Simulation summary

At the r2SCAN+rVV10 level, LiCl(100) (Fm3̄m) deposited on Sr₃BiN(100) (Pm3̄m) shows a work of separation per unit area of 0.568 J/m², a shortest interfacial contact distance of 1.93 angstrom and an interface dipole (ID) of 0.899 eV. According to r2SCAN+rVV10, Co(0001) (P6₃/mmc) deposited on Ta₂C(0001) (P3̄m1) has a work of separation per unit area of 5.45 J/m², a shortest interfacial contact distance of 2.51 angstrom and a junction contact potential of 0.264 eV. According to r2SCAN+rVV10, Mg₂SiO₄(101) (Pnma) deposited on B₆As(011̄2) (R3̄m) has a work of separation per unit area of 1.83 J/m², a shortest interfacial contact distance of 1.42 angstrom and an interface dipole (ID) of -3.19 eV. At the r2SCAN+rVV10 level, Mo(100) (Im3̄m) deposited on Nb₂Se₃(101̄) (P2₁/m) shows a work of separation per unit area of 2.21 J/m², a shortest interfacial contact distance of 2.47 angstrom and a junction contact potential of -0.983 eV. According to r2SCAN+rVV10, MoO₂(100) (P4₂/mnm) deposited on ZrN(100) (Fm3̄m) has a work of separation per unit area of 2.19 J/m², a shortest interfacial contact distance of 2.05 angstrom and a junction contact potential of 4.06 eV. At the r2SCAN+rVV10 level, LiCl(100) (Fm3̄m) deposited on Bi₁₂GeO₂₀(100) (I23) shows a work of separation per unit area of 0.544 J/m², a shortest interfacial contact distance of 1.90 angstrom and an interface dipole (ID) of 0.113 eV. At the r2SCAN+rVV10 level, LiF(100) (Fm3̄m) deposited on Ba₂SnO₄(001) (I4/mmm), fit 2 shows a work of separation per unit area of 0.499 J/m², a shortest interfacial contact distance of 1.91 angstrom and an interface dipole (ID) of 0.699 eV. At the r2SCAN+rVV10 level, MgAl₂O₄(110) (Fd3̄m) deposited on ThO₂(110) (Fm3̄m) shows a work of separation per unit area of 1.57 J/m², a shortest interfacial contact distance of 1.79 angstrom and an interface dipole (ID) of 1.18 eV.